First-principles data

We ran r²SCAN+rVV10 on a single Au adatom on bare α-Al2O3(0001) (unreacted with the surface) (remark: this method missed its lab check) and found that its energy released on adsorbing a free atom from vacuum (positive if exothermic) is 1.23 eV.
When a free-standing (101) slab of tetragonal (P42/nmc) ZrO₂ with 5 cation layers (indexed on a 3.6 × 3.6 × 5.2 Å cell, in-plane lattice relaxed, with areas as cut, bare) is calculated with r²SCAN+rVV10 (remark: not checked against measurements; the k-mesh can miss a band edge), the mean electron affinity χ of the two faces, referenced to the bulk conduction band minimum is 3.14 eV.
We ran harmonic transition-state theory on rev-vdW-DF2 on the step in which adsorbed CH₃CH and adsorbed O react to give adsorbed CH₂CH and adsorbed OH on Rh(211) (remark: this method missed its lab check on barriers) and found that its log10 of the forward rate constant in site⁻¹ s⁻¹ at 200 °C and unit coverages is 3.2, its log10 of the forward rate constant in site⁻¹ s⁻¹ at 300 °C and unit coverages is 4.7, its log10 of the forward rate constant in site⁻¹ s⁻¹ at 400 °C and unit coverages is 5.8 and its 300 °C reverse rate constant per site at unit coverages, log10(k/s⁻¹) is 2.1.
We ran r²SCAN with half a core hole on an O atom (neighbours Zn at 1.96 Å (which has 4 O), Zn at 1.98 Å (4 O), In at 2.19 Å (6 O), In at 2.22 Å (4 O); 2.51 Å from the defect) at an O vacancy (charge 0; the missing O was bonded to 2 In and 1 Zn; nearest metals In at 1.6 Å, In at 1.7 Å, Zn at 2.2 Å, Ga at 3.2 Å and Zn at 3.3 Å) in amorphous InGaZnO₄ with a low mass density of 5.24 g cm⁻³ (1 eV broadening, energy scale calibrated to ZnO's measured peak) (remark: such values missed their lab check; a learned potential made the glass) and found that its O K-edge absorption threshold (taken at a cross-section of 0.25 Mb) is 531.39 eV, its centroid energy of the O K-edge absorption spectrum between 528 and 548 eV is 538.48 eV, its location of the 1st of 3 maxima in the O K-edge absorption cross-section is 533.8 eV, its O K-edge photoabsorption peak location (no. 2 of 3) is 538.1 eV and its hν at O K-edge XAS peak 3 of 3 is 539.8 eV.
When a C atom (bonded to 2 H, C and S) of intact adsorbed EtSH on half-monolayer (2×1) phase of O in triply coordinated sites on Mo(110) (coverage 0.89 per nm²) is calculated with r²SCAN ΔSCF on r²SCAN+rVV10 geometries (remark: its lab check passed, but had no case like this; at best metastable, as a reacted form is lower), the BE(C 1s) relative to the Fermi edge with single-line experimental calibration is 285.45 eV.
We ran optB88-vdW//rev-vdW-DF2 on CH₃C(CH₂)NC(CH₃)NC(CH₂)CH₂(ads) on Cu(111) (remark: the same calculation in rev-vdW-DF2 missed its lab check) and found that its formation energy referenced to gas-phase CH₄, NH₃ and H₂ is 8.42 eV.
We ran rev-vdW-DF2 on cyclo[C(CHCH2)CHCHCHCH] adsorbed on Ni-terminated δ-Ni2Si(100) (axes b < a < c) and found that its net QTAIM charge on the adsorbate is -0.35 e, its ΔWF on adsorption, 1.05 nm² per adsorbate is -0.57 eV and its maximum harmonic vibrational wavenumber of the adsorbate is 3122 1/cm.
When C₂H₅(a) → CH₃CH(a) + H(a) on CoSi(100)-Co/Si is calculated with RPBE//rev-vdW-DF2, the ETS − EIS, with the adsorbed reactant as initial state is 0.55 eV.
We ran HSE06 on r²SCAN geometries on an O atom (bonded to 2 Ga and 1 Zn; 2.28 Å from the defect) at interstitial H (charge -1; as a hydroxyl; nearest metals Zn at 2.5 Å, In at 2.6 Å, Zn at 2.6 Å, Zn at 2.9 Å and Zn at 3.0 Å) in a-InGaZnO (In:Ga:Zn = 1:1:2) (remark: such values missed their lab check; a learned potential made the glass; it may ionize in a larger cell; metals trap two of the electrons, and in HSE06 such forms are almost never as stable as charge +1; includes a lasting rearrangement of the glass) and found that its ¹⁷O quadrupolar coupling constant C_Q is 4.95 MHz.
When the reaction Ru(CH2)Cp(CO)2* → RuCp(CO)2* + CH2* on Ru(0001) is calculated with RPBE//rev-vdW-DF2, the ETS − EIS, with the adsorbed reactant as initial state is 0.04 eV.
When the anatase phase of SnO₂ (stress-free, space group I41/amd, the ideal anatase cell's axes a ≤ b, single domain at 0 K and fixed strain) is calculated with r²SCAN+rVV10 with PBEsol's Born charges and ε∞ (remark: this method missed its lab check), the εa(0) is 9.57, the static dielectric constant along b is 9.57 and the static εr along c is 8.39.
When the fcc Cu(111) / CsCl-type IrAl(110) junction (listed from the bottom up, matched at 12:5 surface cells, strained by up to 1.7%, each crystal's close-packed rows turned from the last one's by 5°) is calculated with DFT-r2SCAN (remark: an idealized interface), the d_int between the lower Cu and the upper IrAl is 2.21 angstrom, the closest Cu–Al contact across the lower Cu/upper IrAl interface is 2.51 angstrom and the closest Cu–Ir contact across the lower Cu/upper IrAl interface is 2.58 angstrom.
We ran r²SCAN with HSE06 band edges + a hydrogenic model with r²SCAN's band mass on cadmium-site gallium (Ga_Cd) in zinc-blende CdS (No. 216) (in the growth that favours it most, with chemical potentials relative to the elements of 0 eV for Ga and -0.06 eV for Cd) (remark: not checked against measurements) and found that its formation energy E_f of the defect with charge 0 for a Fermi level at the top of the valence band is 0.50 eV.
When an additional B atom in a-Ta₂N (in one cell, at the most stable site, with nearby atoms Ta 2.18, Ta 2.21, Ta 2.29, Ta 2.33, Ta 2.40, Ta 2.62 Å away, without zero-point energy) is calculated with PBEsol on rescaled r²SCAN geometries (remark: not checked against measurements; a learned potential made the glass), the solution energy at the most stable site (per atom, from α-rhombohedral B) is -1.10 eV.
We ran r²SCAN ΔSCF on zinc-site gallium (Ga_Zn) in ZnO (charge +1, atom: O with 1 Ga at 1.87 Å and 3 Zn at 2.03 to 2.04 Å, 1.9 Å from the defect) (remark: such values missed their lab check) and found that its change in oxygen 1s binding energy from its perfect-crystal value is 1.03 eV, its initial-state term of ΔEB(O 1s) (defective minus perfect crystal) is 1.00 eV and its final-state contribution to the O 1s core-level shift relative to the perfect crystal is 0.03 eV.
When the Cl–Ru pair (neutral atoms, isolated) (lowest electronic state found) is calculated with scalar-relativistic r²SCAN, the energy of the second-lowest electron configuration found relative to the lowest at r = 1 Å is 0.33 eV, the energy of the second-lowest electron configuration found relative to the lowest at r = 1.2 Å is 0.43 eV, the energy of the second-lowest electron configuration found relative to the lowest at r = 1.3 Å is 0.10 eV, the energy of the second-lowest electron configuration found relative to the lowest at r = 1.4 Å is 0.04 eV, the energy of the second-lowest electron configuration found relative to the lowest at r = 1.5 Å is 0.32 eV and the energy of the second-lowest electron configuration found relative to the lowest at r = 1.6 Å is 0.51 eV.
When Co(PF₂)(PF₃)(ads) → Co(PF₂)(ads) + PF₃(ads) on mixed-terminated (Al/Co) CoAl(110) is calculated with harmonic transition-state theory on r²SCAN+rVV10//rev-vdW-DF2 (remark: the same calculation in rev-vdW-DF2 missed its lab check on barriers; the saddle has no imaginary mode on a rigid slab; the energy of spin polarization is rev-vdW-DF2's; may be too high, as its change with spin is borrowed; an earlier saddle may be higher; the slab's lower magnetic state isn't used), the log10 of the forward rate constant in s⁻¹ at 200 °C is 12.3, the log10 of the forward rate constant in s⁻¹ at 300 °C is 12.3 and the log10 of the forward rate constant in s⁻¹ at 400 °C is 12.3.
We ran DFT-HSE06 on an O vacancy with added 2 F near the interface of amorphous Al2O3 on amorphous In3GaZn2O8 (0.4 Å into the amorphous In3GaZn2O8 from interface 1) (remark: one site in one model; a lower structure may be missing; not checked against measurements) and found that its total binding energy with respect to 2 isolated F atoms (positive = stable), Fermi level at the a-In₃GaZn₂O₈ valence band edge is 3.72 eV, its total detachment energy of 2 F to free atoms, Fermi level at midgap of amorphous In₃GaZn₂O₈ is 5.98 eV and its passivation energy gain relative to 2 free F atoms (positive = bound), for the Fermi level at EC in a-In₃GaZn₂O₈ is 8.25 eV.
We ran RPBE-D3//r²SCAN+rVV10 on SnCl₄ on a Si(100)-(2×1) slab whose dimer atoms each carry one Cl (coverage 0.85 per nm², intact) (remark: not checked against measurements) and found that its adsorbate binding energy Eb (more negative = stronger binding) is -0.28 eV.
When an isolated pair of neutral Ga and Y atoms (lowest electronic state found, positive if the Y end is positive) is calculated with scalar-relativistic r²SCAN, the electric dipole moment μ(r = 2.2 Å) is 3.31 D and the electric dipole moment μ(r = 2.4 Å) is 1.96 D.
When gallium-site bismuth (Bi_Ga) in ordered Ga₀.₁₂₅Al₀.₈₇₅N (No. 8) (an ordered alloy) is calculated with G0W0@r²SCAN + r²SCAN relaxation energies (remark: spin-orbit coupling matters here, and is left out; the host's gap may be too narrow; not converged with the cell's size; not checked against measurements), the (+/0) donor level above the valence band is 2.83 eV and the acceptor ionization energy (0/-) is 5.12 eV.
We ran DLPNO-CCSD(T)/CBS//B3LYP-D4 plus ωB97M-V/SMD solvation on Si–O bond cleavage in Si(OSiH₃)₃-OH (a cluster model of SiO₂) by HF₂⁻ in aqueous solution (3 further explicit waters, etchant at 1 mol/L, associative path) (remark: this method missed its lab check) and found that its Gibbs free energy of the reactant complex relative to the separated reactants at 25 °C is 28.1 kJ mol⁻¹, its Gibbs free energy of the first transition state (Si-F bond formation and 2 H transfers) relative to the separated reactants at 25 °C is 60.2 kJ mol⁻¹, its ΔG for forming the first intermediate, an adduct, from the separate reactants at 25 °C is 36.3 kJ mol⁻¹, its Gibbs free energy change from the isolated reactants to the second transition state (involving 2 H transfers) at 25 °C is 58.6 kJ mol⁻¹, its free energy of intermediate 2 (an adduct) with respect to the isolated reactants at 25 °C is 42.3 kJ mol⁻¹ and its Gibbs free energy change from the isolated reactants to transition state 3 (silicon–oxygen bond scission) at 25 °C is 53.5 kJ mol⁻¹.
We ran HSE06-D3(BJ)//r²SCAN+rVV10 on MoO2Cl2 adsorbed on a full inhibitor layer of 2,2,6,6-tetramethyl-3,5-heptanedione (enol) (bound by Hthd + NH2* → C11H19O2* + NH3; 1.7 per nm²) on amorphous Si₃N₄ with 4.3×10¹⁴ cm⁻² NH₂ and 4.3×10¹⁴ cm⁻² NH (1.16 nm² cell) (remark: not checked against measurements; one patch of a glass that a learned potential made; the slab has a lower form) and found that its molecular ΔE_ads (negative for binding) is -0.46 eV.
We ran rev-vdW-DF2 on freestanding 1T-HfS₂ monolayer with one Sb adatom (remark: a further charge may be stable) and found that its preferred charge state when the Fermi level lies at the middle of the band gap is 1 e.